Computed values

We ran rev-vdW-DF2 on r2SCAN+rVV10 geometries on the reaction Si-O + H2O → Si-OH + H-O of one molecule with one Si-O bond in TiSi2O6 glass (at one 1.66 Å bond of the attacked SiO4 unit, selected for low transition-state energy, the leaving O bridging 1 Si and 1 Ti at an angle of 142°) (remark: barely checked against measurements; a learned potential made the glass; other bonds change too; probably about 0.2 eV too low, to judge by coupled cluster on molecules; the search is unsure in glasses with a metal; counted from a lower form of the glass) and found that its transition-state energy (relative to the free gas and the empty glass) is 0.06 eV.

We ran RPBE//r2SCAN+rVV10 on the etch step (*Ge)2GeBr2 + Br(g) → (*Ge)GeBr3 + *Ge• (Br• breaking the Ge-Ge back bond; once the site has reacted with 1 HBr) on Ge(100)-(2×1):H with one H on each dimer atom (cell area 1.28 nm²) (remark: r2SCAN+rVV10 missed its lab check on barriers; a barrierless path may exist; its electronic state is in doubt; semilocal DFT tends to lower or remove radicals' barriers; the path was followed in a higher electronic state; the saddle covers only part of the step; without the halogen atom's spin-orbit coupling) and found that its transition-state energy (relative to the separated reactants) is -0.79 eV.

We ran PBE0-D3(BJ) on r2SCAN+rVV10 geometries on the reaction Si-OH + HBr → Si-Br + H2O of one molecule with one Si-OH bond in amorphous SiO2 with one OH group per six Si atoms (Si36O75H6 model) (attack at Si with 4 O nearest neighbors, breaking a typical 1.61 Å bond to O, which has 1 H and 1 Si as neighbors and a bond angle of 125°) (remark: barely checked against measurements; the glass is a bond-switching model; probably about 0.2 eV too low, to judge by coupled cluster on molecules; a higher saddle may lie on the way) and found that its transition-state energy (relative to the free gas and the empty glass) is 1.06 eV and its activation barrier (from the molecule's lowest state beside the bond) is 1.41 eV.

We ran r2SCAN on r2SCAN+rVV10 geometries on the reaction Si-CH3 + HBr → Si-Br + CH4 of one molecule with one Si-CH3 bond in organosilicate glass (SiCOH) with one methyl group to three Si (modelled as Si30C10O55H30) (at one 1.84 Å bond picked for a low transition state, with the attacked Si bonded to 3 O and 1 C, and the leaving C to 3 H and 1 Si at angles of 111°, 111° and 111° to the bond) (remark: barely checked against measurements; the glass is a bond-switching model; probably about 0.2 eV too low, to judge by coupled cluster on molecules) and found that its transition-state energy (relative to the free gas and the empty glass) is 1.55 eV and its activation barrier (from the molecule's lowest state beside the bond) is 1.70 eV.

We ran rev-vdW-DF2 on r2SCAN+rVV10 geometries on the reaction Al-O + H2 → Al-H + H-O of one molecule with one Al-O bond in LaAlO3 glass (single site picked for low TS energy, d(Al–O) = 1.78 Å, attacked Al coordination 4 O, leaving O coordination 3 Al + 1 La, angles to the bond at that O = 91°, 92°, 175°) (remark: barely checked against measurements; a learned potential made the glass; probably about 0.2 eV too low, to judge by coupled cluster on molecules; the search is unsure in glasses with a metal; the attacked bond doesn't fully break) and found that its transition-state energy (relative to the free gas and the empty glass) is 0.99 eV and its activation barrier (from the molecule's lowest state beside the bond) is 0.95 eV.

When the reaction O-W(NtBu)2(NMe2)* + O3 → O-W(NtBu)2(NMeCH2-OOOH)* (oxidant's insertion; following O-H* + W(NtBu)2(NMe2)2 → O-W(NtBu)2(NMe2)* + HNMe2; the grafted W is bonded to one O of the surface) on α-cristobalite SiO2(101) with 4.9 single silanols per nm² (1.63 nm² cell) is calculated with rev-vdW-DF2//r2SCAN+rVV10 (remark: not checked against measurements; a higher saddle may lie on the way; a lower path may exist; one determinant describes ozone poorly), the transition-state energy (relative to the separated reactants) is -0.26 eV and the reverse barrier is 1.47 eV.

We ran r2SCAN+rVV10 on the reaction Si-O + HCl → Si-Cl + H-O of one molecule with one Si-O bond in Al2SiO5 glass (at one 1.57 Å bond of the attacked SiO4 unit, selected for low transition-state energy, the leaving O bridging 1 Si and 1 Al at an angle of 134°) (remark: barely checked against measurements; a learned potential made the glass; probably about 0.2 eV too low, to judge by coupled cluster on molecules; the search is unsure in glasses with a metal; the attacked bond doesn't fully break; includes a lasting rearrangement of the glass) and found that its transition-state energy (relative to the free gas and the empty glass) is 0.87 eV.

When the reaction Ge-Se + HBr → Ge-Br + H-Se of one molecule with one Ge-Se bond in amorphous GeSe2 (at one 2.51 Å bond picked as typical, with the attacked Ge bonded to 3 Se and 1 Ge, and the leaving Se to 3 Ge at angles of 105° and 111° to the bond) is calculated with rev-vdW-DF2 on r2SCAN+rVV10 geometries (remark: barely checked against measurements; a learned potential made the glass; probably about 0.2 eV too low, to judge by coupled cluster on molecules; the highest of 2 saddles; a higher saddle may lie on the way), the transition-state energy (relative to the free gas and the empty glass) is 0.72 eV and the activation barrier (from the molecule's lowest state beside the bond) is 1.26 eV.

We ran PBE0-D3(BJ) on r2SCAN+rVV10 geometries on the reaction Si-Si + HBr → Si-Br + H-Si of one molecule with one Si-Si bond in hydrogenated amorphous silicon carbide (SiC:H) with 42% H (modelled as Si40C44H60) (mean over 3 typical bonds) (remark: barely checked against measurements; the glass is a bond-switching model; probably about 0.2 eV too low, to judge by coupled cluster on molecules; many such bonds gave no path) and found that its transition-state energy (relative to the free gas and the empty glass) is 1.71 eV and its activation barrier (from the molecule's lowest state beside the bond) is 1.45 eV.

We ran PBE0-D3(BJ) on r2SCAN+rVV10 geometries on the reaction Ge-Ge + NH3 → Ge-NH2 + H-Ge of one molecule with one Ge-Ge bond in GeSe glass (for a typical Ge–Ge bond of 2.64 Å, with 2 Se and 1 Ge neighbors on the attacked atom and 2 Se and 2 Ge on the leaving atom, whose other bonds make angles of 109°, 111° and 131° with this bond) (remark: barely checked against measurements; a learned potential made the glass; other bonds change too; probably about 0.2 eV too low, to judge by coupled cluster on molecules; includes a lasting rearrangement of the glass) and found that its transition-state energy (relative to the free gas and the empty glass) is 2.52 eV.

When the reaction Si-O + HF → Si-F + H-O of one molecule with one Si-O bond in Na2Si2O5 glass (one bond chosen as representative, 1.61 Å long, coordination 4 O at the attacked Si and 2 Si at the leaving O, angle at that O 162°) is calculated with rev-vdW-DF2 on r2SCAN+rVV10 geometries (remark: barely checked against measurements; a learned potential made the glass; other bonds change too; probably about 0.2 eV too low, to judge by coupled cluster on molecules; the search is unsure in glasses with a metal; leaves out any barrier to the bond's final parting; a higher saddle may lie on the way), the transition-state energy (relative to the free gas and the empty glass) is 0.95 eV.

When the reaction Al-O + NH3 → Al-NH2 + H-O of one molecule with one Al-O bond in Al3O3N glass (single representative site, d(Al–O) = 1.98 Å, attacked Al coordination: 3 O + 2 N, leaving O coordination: 3 Al, ∠Al–O–Al = 88° and 123° to the breaking bond) is calculated with r2SCAN on r2SCAN+rVV10 geometries (remark: barely checked against measurements; a learned potential made the glass; other bonds change too; probably about 0.2 eV too low, to judge by coupled cluster on molecules; the search is unsure in glasses with a metal), the transition-state energy (relative to the free gas and the empty glass) is 3.23 eV.

When the reaction La-O + NH3 → La-NH2 + H-O of one molecule with one La-O bond in La2Si2O7 glass (site-averaged over 3 representative bonds) is calculated with r2SCAN+rVV10 (remark: barely checked against measurements; a learned potential made the glass; probably about 0.2 eV too low, to judge by coupled cluster on molecules; the search is unsure in glasses with a metal; at some sites the attacked bond doesn't fully break; a higher saddle may lie on the way; at some sites it includes a lasting rearrangement of the glass; at some sites a higher saddle may lie on the way), the transition-state energy (relative to the free gas and the empty glass) is 1.56 eV.

When the reaction SiH2(g) + Cl* → SiH2Cl* (insertion in a surface bond) at a surface Sn atom next to Ge on chlorine-terminated Ge(001)-2×1 surface (surface supercell of 2.56 nm²) is calculated with RPBE//r2SCAN+rVV10 (remark: not checked against measurements; a lower path may exist; a structure isn't fully relaxed), the transition-state energy (relative to the separated reactants) is -0.76 eV.

We ran r2SCAN on r2SCAN+rVV10 geometries on the reaction Si-O + NH3 → Si-NH2 + H-O of one molecule with one Si-O bond in ZrSiO4 glass (one site chosen for a low-lying TS, bond length 1.67 Å, attacked Si neighbors: 4 O, leaving O neighbors: 1 Si + 2 Zr, angles to the bond: 98°, 105°) (remark: barely checked against measurements; a learned potential made the glass; other bonds change too; probably about 0.2 eV too low, to judge by coupled cluster on molecules; the search is unsure in glasses with a metal; a higher saddle may lie on the way) and found that its transition-state energy (relative to the free gas and the empty glass) is 0.35 eV.

When the reaction B-O + H2 → B-H + H-O of one molecule with one B-O bond in borosilicate glass with four B to 15 Si (modelled as Si30B8O72) (at one 1.38 Å bond picked for a low product, with the attacked B bonded to 3 O, and the leaving O to 2 B at an angle of 130° to the bond) is calculated with rev-vdW-DF2 on r2SCAN+rVV10 geometries (remark: barely checked against measurements; the glass is a bond-switching model; probably about 0.2 eV too low, to judge by coupled cluster on molecules), the transition-state energy (relative to the free gas and the empty glass) is 1.83 eV and the activation barrier (from the molecule's lowest state beside the bond) is 1.96 eV.

When the reaction Ca-O + H2 → Ca-H + H-O of one molecule with one Ca-O bond in CaMgSi2O6 glass (one 2.36 Å bond taken as typical, Ca (attacked, 6 O neighbours) and O (leaving, 1 Si, 1 Mg and 1 Ca neighbours at 104° and 129° to the bond)) is calculated with rev-vdW-DF2 on r2SCAN+rVV10 geometries (remark: barely checked against measurements; a learned potential made the glass; probably about 0.2 eV too low, to judge by coupled cluster on molecules; the search is unsure in glasses with a metal; the attacked bond doesn't fully break), the transition-state energy (relative to the free gas and the empty glass) is 2.56 eV and the activation barrier (from the molecule's lowest state beside the bond) is 2.51 eV.

We ran RPBE//r2SCAN+rVV10 on the etch step *SnF2 + HCl(g) → *SnF2-Cl + H (on 1 O) (HCl splitting its H-Cl bond) on rutile SnO2(110) fluorinated to 4.7 terminal F and 4.7 bridging F per nm² (one Sn whose initial neighbour distances are O 2.02, O 2.02, O 2.03, O 2.03, F 2.08, F 2.08 Å, in a 1.29 nm² cell) (remark: not checked against measurements; sensitive to the slab's thickness) and found that its transition-state energy (relative to the separated reactants) is 1.82 eV and its reverse barrier is 0.02 eV.

When the reaction N-WF3(NH2)2* + NH3 → N-WF2(NH2)3* + HF (co-reactant's ligand exchange; following N-H* + WF6 → N-WF5* + HF and then N-WF5* + NH3 → N-WF4(NH2)* + HF and then N-WF4(NH2)* + NH3 → N-WF3(NH2)2* + HF; the grafted W is bonded to one N of the surface; one surface proton has also moved) on (0001) surface of β-Si3N4 covered with NH2 (6.0 nm⁻²) and NH (6.0 nm⁻²) (simulation cell of area 1.50 nm²) is calculated with RPBE//r2SCAN+rVV10 (remark: r2SCAN+rVV10 missed its lab check on barriers; a higher saddle may lie on the way), the transition-state energy (relative to the separated reactants) is 0.72 eV and the reverse barrier (from an intermediate) is 0.71 eV.

When the reaction Si-Si + HCl → Si-Cl + H-Si of one molecule with one Si-Si bond in Si-rich hydrogenated amorphous silicon nitride (a-SiN:H, 13 at.% H, Si52N56H16 supercell) (at one 2.43 Å bond picked for a low transition state, with the attacked Si bonded to 1 H, 2 N and 1 Si, and the leaving Si to 3 N and 1 Si at angles of 91°, 98° and 145° to the bond) is calculated with r2SCAN on r2SCAN+rVV10 geometries (remark: barely checked against measurements; the glass is a bond-switching model; probably about 0.2 eV too low, to judge by coupled cluster on molecules), the transition-state energy (relative to the free gas and the empty glass) is 1.12 eV and the activation barrier (from the molecule's lowest state beside the bond) is 1.24 eV.

We ran rev-vdW-DF2 on r2SCAN+rVV10 geometries on the reaction Ga-O + H2S → Ga-SH + H-O of one molecule with one Ga-O bond in Ga2O3 glass (one scissile bond of 1.91 Å selected for a low-lying transition state, with 5 O around the target Ga and 3 Ga around the leaving O, whose other bonds are at 120° and 121° to it) (remark: barely checked against measurements; a learned potential made the glass; other bonds change too; probably about 0.2 eV too low, to judge by coupled cluster on molecules; the search is unsure in glasses with a metal; the attacked bond doesn't fully break) and found that its transition-state energy (relative to the free gas and the empty glass) is 0.75 eV and its activation barrier (from the molecule's lowest state beside the bond) is 0.61 eV.

We ran rev-vdW-DF2 on r2SCAN+rVV10 geometries on the reaction Si-N + HBr → Si-Br + H-N of one molecule with one Si-N bond in Si4O5N2 glass (site-averaged over 3 representative bonds) (remark: barely checked against measurements; a learned potential made the glass; probably about 0.2 eV too low, to judge by coupled cluster on molecules; many such bonds gave no path; at some sites the attacked bond doesn't fully break) and found that its transition-state energy (relative to the free gas and the empty glass) is 1.71 eV and its activation barrier (from the molecule's lowest state beside the bond) is 1.66 eV.

We ran r2SCAN on r2SCAN+rVV10 geometries on the reaction Zn-O + H2 → Zn-H + H-O of one molecule with one Zn-O bond in Zn2SiO4 glass (attack at Zn in 5-fold O coordination, breaking a typical 2.07 Å bond to O, which has 1 Si and 3 Zn nearest neighbors and bond angles of 96°, 117° and 121° with that bond) (remark: barely checked against measurements; a learned potential made the glass; probably about 0.2 eV too low, to judge by coupled cluster on molecules; the search is unsure in glasses with a metal; reducing the cations instead may be far more favourable; a higher saddle may lie on the way) and found that its transition-state energy (relative to the free gas and the empty glass) is 1.94 eV and its activation barrier (from the molecule's lowest state beside the bond) is 1.03 eV.

We ran HSE06-D3(BJ)//r2SCAN+rVV10 on the etch step *Ta + *OH + HF(g) → *Ta-F + H2O(g) (HF turning OH into H2O) on OH-terminated amorphous Ta2O5 (4.7 OH nm⁻²) (Ta site with six starting O neighbours at 1.90, 1.90, 1.90, 2.04, 2.09, 2.10 Å, cell area 1.27 nm²) (remark: not checked against measurements; a higher saddle may lie on the way; one patch of a glass that a learned potential made; the saddle covers only a later part of the step; the surface is metastable, as it has a lower form) and found that its transition-state energy (relative to the separated reactants) is -0.38 eV.

We ran r2SCAN+rVV10 on the reaction Hf-N + HCl → Hf-Cl + H-N of one molecule with one Hf-N bond in Hf2Si2O5N2 glass (lowest identified by screening such bonds) (remark: barely checked against measurements; a learned potential made the glass; probably about 0.2 eV too low, to judge by coupled cluster on molecules; the search is unsure in glasses with a metal; the molecule may have easier ways to react; the attacked bond doesn't fully break) and found that its transition-state energy (relative to the free gas and the empty glass) is 0.68 eV.

We ran r2SCAN+rVV10 on the reaction Mg-O + H2 → Mg-H + H-O of one molecule with one Mg-O bond in MgSiO3 glass (one representative bond of length 2.03 Å between the attacked Mg (bound to 5 O) and the departing O (bound to 1 Si and 2 Mg, at 121° and 124° to the bond)) (remark: barely checked against measurements; a learned potential made the glass; other bonds change too; probably about 0.2 eV too low, to judge by coupled cluster on molecules; the search is unsure in glasses with a metal) and found that its transition-state energy (relative to the free gas and the empty glass) is 2.21 eV and its activation barrier (from the molecule's lowest state beside the bond) is 1.90 eV.

We ran PBE0-D3(BJ) on r2SCAN+rVV10 geometries on the reaction Zr-O + HBr → Zr-Br + H-O of one molecule with one Zr-O bond in ZrO2 glass (lowest identified by screening such bonds) (remark: barely checked against measurements; a learned potential made the glass; probably about 0.2 eV too low, to judge by coupled cluster on molecules; the search is unsure in glasses with a metal; the molecule may have easier ways to react) and found that its transition-state energy (relative to the free gas and the empty glass) is 1.12 eV.

We ran RPBE//r2SCAN+rVV10 on the reaction OH* + N2H4 → NHNH2* + H2O (surface group's replacement) on hydroxylated wurtzite ZnO(0001) with 5.6 bridging OH/nm² (surface supercell of 1.08 nm²) (remark: not checked against measurements; the polar slab has an unscreened field; the product isn't quite the equation's) and found that its transition-state energy (relative to the separated reactants) is -0.54 eV and its reverse barrier (from the adsorbed products) is 0.07 eV.

When the reaction Hf-O + H2S → Hf-SH + H-O of one molecule with one Hf-O bond in amorphous HfSiO4 (at one 2.07 Å bond picked as typical, with the attacked Hf bonded to 6 O, and the leaving O to 1 Si and 2 Hf at angles of 100° and 141° to the bond) is calculated with r2SCAN+rVV10 (remark: barely checked against measurements; a learned potential made the glass; probably about 0.2 eV too low, to judge by coupled cluster on molecules; the search is unsure in glasses with a metal; the attacked bond doesn't fully break), the transition-state energy (relative to the free gas and the empty glass) is 1.77 eV and the activation barrier (from the molecule's lowest state beside the bond) is 0.63 eV.

We ran r2SCAN on r2SCAN+rVV10 geometries on the reaction W-O + NH3 → W-NH2 + H-O of one molecule with one W-O bond in WO3 glass (site-averaged over 3 representative bonds) (remark: barely checked against measurements; a learned potential made the glass; its cells are open ones, with large voids; probably about 0.2 eV too low, to judge by coupled cluster on molecules; the search is unsure in glasses with a metal; at some sites the attacked bond doesn't fully break) and found that its transition-state energy (relative to the free gas and the empty glass) is 0.89 eV.

We ran rev-vdW-DF2 on r2SCAN+rVV10 geometries on the reaction Nb-O + NH3 → Nb-NH2 + H-O of one molecule with one Nb-O bond in Nb2O5 glass (site-averaged over 3 representative bonds) (remark: barely checked against measurements; a learned potential made the glass; probably about 0.2 eV too low, to judge by coupled cluster on molecules; the search is unsure in glasses with a metal; at some sites the attacked bond doesn't fully break) and found that its transition-state energy (relative to the free gas and the empty glass) is 1.59 eV.

We ran r2SCAN+rVV10 on the etch step (*N)(*O)2Si(NH2) + HF(g) + NH3(g) → (*O)2SiF(NH2) + *NH + NH3(g) (HF breaking the Si-N back bond, with NH3 as the proton's relay) on Si2N2O (amorphous, surface groups per nm²: 1.7 NH2, 3.4 OH, 3.4 NH) (Si site with initial bond lengths Si-O 1.63, 1.64 Å and Si-N 1.71, 1.72 Å, breaking the 1.72 Å bond, 1.18 nm² cell) (remark: this method missed its lab check on barriers; a higher saddle may lie on the way; its edge-sharing tetrahedra may be unusually reactive; one patch of a glass that a learned potential made; one site of one small amorphous model; the surface is metastable, as it has a lower form) and found that its transition-state energy (relative to the separated reactants) is -0.43 eV and its reverse barrier (from an intermediate) is 0.97 eV.